Computed values

K2Ca2AsP (space group P4mm) | r2SCANh (remark: doubtful: it includes the strain energy of another functional's geometry) | mixing enthalpy with respect to P4/nmm KCaAs and P4/nmm KCaP: 1.467 meV per atom